adsorbate-free Mo (110) facet, surface Mo atom (bonded to 10 Mo, and to S of the adsorbate; level with the adsorbate-free surface's top heavy atom; one of 3 alike) beside reacted SOCl2 (split into S (on Mo), O (on Mo) and 2 × Cl (on Mo)), coverage = 0.89/nm2 by r2SCAN ΔSCF on r2SCAN+rVV10 geometries (remark: other products may be lower) -> core-level Mo 3d5/2 binding energy (from the Fermi level, calibrated to one measured line) 227.80 eV, core-level Mo 3d5/2 binding-energy shift (relative to the substrate's own line) -0.09 eV, initial-state part of the Mo 3d5/2 shift (relative to the substrate's own line) 0.00 eV, final-state (screening) part of the Mo 3d5/2 shift (relative to the substrate's own line) -0.09 eV